Calculated properties

rhombohedral TiV3O6 (R3), biaxially strained by -0.5% in the (0001) plane / DFT-PBEsol / lattice constant a: 4.864 Å / lattice constant c: 14.10 Å / density: 5.115 g/cm³ / mean distance to the nearest neighbour: 1.948 Å / shortest distance from Ti to its first shell of neighbours: 1.939 Å / longest distance from Ti to its first shell of neighbours: 2.052 Å
orthorhombic MnCoPtPd (Pmmm) / MACE-MPA-0 (machine-learned potential) / shear modulus (Hill average): 80.62 GPa / Young's modulus (Hill average): 209.9 GPa / Poisson's ratio (Hill average): 0.302 / longitudinal speed of sound in a polycrystal: 4.822 km/s / transverse speed of sound in a polycrystal: 2.570 km/s / elastic Debye temperature: 353.6 K